Q: What does r2SCAN meta-GGA give for a Zn monovacancy next to an interstitial H atom in IGZO (P2/m, no. 10) (cation-ordered cell, M = 1 μB at charge +2, M = 0 μB at charge +1) (remark: one charge would lose its carrier to a band; from an extrapolated curve; such barriers missed their lab check, and real ones can be far lower)?
A: The non-radiative electron-capture barrier by Marcus theory, starting from charge state +2 is 0.67 eV, the classical hole capture barrier at charge +1 from the configuration coordinate diagram is 0.32 eV and the hole capture barrier from Marcus theory (initial charge state +1) is 0.33 eV.

Q: What does r2SCAN+rVV10 give for the reaction Si-O + HF → Si-F + H-O of one molecule with one Si-O bond in a-SiO$_2$ (one representative site, d(Si–O) = 1.63 Å, ∠Si–O–Si = 128°, attacked Si bound to 4 O, leaving O to 2 Si) (remark: a learned potential made the glass)?
A: The ΔE$_{ZPE}$ (free gas + empty glass → pre-reactive complex) is 0.07 eV, the zero-point vibrational energy (ZPVE) correction to the saddle-point energy relative to the free molecule and the gas-free glass is 0.02 eV and the change in zero-point energy on reaction (from the free molecule and the empty glass) is 0.11 eV.